At the Boltzmann equation in r2SCAN+U level, mullite-type Bi2Fe4O9 (remark: without scattering by spins) shows a κ_L,max/κ_L,min (r2SCAN+U, 300 K) of 1.3, a smallest principal value of the r2SCAN+U lattice thermal conductivity tensor at room temperature of 3.14 W/mK and an average lattice thermal conductivity at room temperature from the Boltzmann transport equation with r2SCAN+U of 3.72 W/mK.
According to r2SCAN, Au3Al [Pm-3m] has a crystal density of 15.27 g/cm^3, an energy relative to competing phases of 89 meV atom⁻¹, an atomization energy per atom of 3.63 eV/atom and a density of states at the Fermi level of 0.29 per eV per atom.
At the r2SCAN level, VWRu4CuGe [P4/mmm] shows a formation enthalpy of -0.16 eV/atom.
At the r2SCAN level, ScAg3In2 [P63/mmc] shows a B_0 of 84 GPa.
At the r2SCAN level, Mg2NiBeGe2 [P-4m2] shows a crystal density of 4.72 g/cm^3, an energy relative to competing phases of 96 meV atom⁻¹ and a density of states at the Fermi level of 0.31 per eV per atom.
At the r2SCAN level, TlOCN [Ima2] shows a crystal density of 5.77 g/cm^3, an energy relative to competing phases of 89 meV atom⁻¹ and an atomization energy per atom of 4.85 eV/atom.
At the an index that was given by hand level, C40 TaSi2 [P6222] (gap: HSE06, wavelength: 365, period: 100, width: 30, height: 150) (remark: with an index that was given by hand) shows a WGP ER (λ = 365 nm) of 60.7 dB, a pass-axis transmittance of the wire grid at 365 nm of 58 %, a real part of the film's complex refractive index at 365 nm of 3.97 and an imaginary part of the film's refractive index at 365 nm of 2.39.
According to r2SCAN+rVV10, GaAsHI [P3m1] has a formation enthalpy of -0.27 eV/atom.
According to PBEsol, DyPdAgZn [F-43m] has a V/N of 18.0 Å^3/atom.
At the the bands' velocities (r2SCAN, with PBEsol's spin-orbit correction) level, Na2ScIn3Te6 [R-3m] (spin-orbit: if heavy) shows a plasma frequency ω_p (r²SCAN, with any spin-orbit correction) of 2.67 eV.
At the r2SCAN level, Pt3Al4Si4 [Ibam] shows a V/N of 16.3 Å^3/atom.
At the r2SCAN level, Mn3Ni2Cu [P-3m1] shows a shear elastic modulus of 55 GPa and a modulus of elasticity of 145 GPa.
At the r2SCAN+rVV10 level, Cd3ZnGe2Si2As8 [P-4] shows a B_0 of 69 GPa.
At the r2SCAN+U level, a (01-12) slab of 3R-AgCoO2 (non-spin-polarized) shows a surface formation energy of 1.26 J m-2.
According to r2SCAN, Ho5CuBi3 [P63/mcm] has a V/N of 26.0 Å^3/atom.
According to r2SCAN, CaOs3PtSb12 [R-3] has a B_0 of 106 GPa.
According to r2SCAN+rVV10, Ni2SbTe2 [P63/mmc] has a formation enthalpy of -0.28 eV/atom.
At the PBEsol level, a (0001) slab of Pt3Ga2 [R-3] shows an electron work function of 5.01 eV.
At the r2SCAN level, ZnBe31O32 [I-4m2] shows a B_0 of 222 GPa.
At the r2SCAN+U level, CuBe4O5 [P-4m2] (remark: without LO-TO splitting) shows a maximum zone-center phonon frequency (no LO-TO splitting) of 1066 cm^-1.
At the r2SCAN+U level, CaCuO2 [C2/m] shows a shear elastic modulus of 60 GPa and a modulus of elasticity of 154 GPa.
At the HSE06 level, Sc4As2Se3 [Immm] shows a calculated band-gap energy of 0.20 eV.
According to HSE06, GaRuO4 [Cmmm] has a calculated band-gap energy of 1.22 eV.
At the the bands' velocities (r2SCAN, with PBEsol's spin-orbit correction) level, Zr4Mo3Re3Tc2 [P4/mmm] shows a plasma frequency ω_p (r²SCAN, with any spin-orbit correction) of 4.69 eV.
According to r2SCAN, ScRe2B4 [Immm] has a V/N of 9.8 Å^3/atom.
At the strained cells' stresses (r2SCAN+rVV10) level, chalcopyrite AgInS2 [I-42d] (temperature: 600, bands: hse06, carriers: holes, doping: 19) shows a P-wave modulus M as provided to AMSET of 80 GPa.
According to r2SCAN+rVV10, ordered Zr0.5Ti0.5O2 [C2/c] has a V/N of 10.6 Å^3/atom.
At the HSE06 level, CdGaAsS [Pca21] shows a calculated band-gap energy of 1.72 eV.
According to r2SCAN, Sr2CeO4 [Pbca] has a total magnetic moment per atom of 0.00 μ_B/atom.
At the PBEsol level, Na2Zn11Al6 [R-3m] shows a total magnetic moment per atom of 0.00 μ_B/atom.
At the Meep, on r2SCAN+D4 level, Zr4N3Cl2 [P-3m1] shows a WGP ER (λ = 193 nm) of 33.6 dB and a pass-axis transmittance of the wire grid at 193 nm of 26 %.
According to r2SCAN, with HSE06's ε∞, Al2VO5 [C2/c] has a total (electronic + ionic) dielectric constant of 17.8.